DFT results

Compound & Symmetry & Case & Theory & Remark & Result \\
\hline
KCuO$_2$ & - & film with its surfaces parallel to the (100) planes, approximately 9 Å thick & DFT-PBEsol & - & lattice constant a 5.400 Å; lattice constant b 11.44 Å; mean distance to the nearest neighbour 2.006 Å; height between the outermost atoms 6.710 Å \\
hexagonal MnCoGe & P6$_3$/mmc & Pd-for-Co substitution (Pd$_\text{Co}$), sublattice concentration 1/12 & GAM & doubtful: it includes the strain energy of another functional's geometry & substitution energy 0.01 eV \\
HfNiAuAl (10$\bar{1}$0) surface & P$\bar{3}$m1 & 7.3 Å thick & HISS & - & theoretical band gap 0.00 eV \\
La3IrO7 & Cmcm & Rh substituting for Ir, 1 in 4 & SevenNet-0 (machine-learned potential) & - & substitution energy 0.34 eV \\